Calculated properties

DFT-r2SCAN gives Cr2S3 [R-3c] a stiffness coefficient c11 of 185 GPa, a stiffness coefficient c12 of 65.0 GPa, a stiffness coefficient c13 of 73.2 GPa, a stiffness coefficient c33 of 166 GPa, a stiffness coefficient c44 of 79.6 GPa and a stiffness coefficient c14 of -11.9 GPa.
DFT-r2SCAN gives TiCrRhZn [F-43m] a real part of the dielectric function at 633 nm of 3.6 and an ε_2 at 633 nm of 27.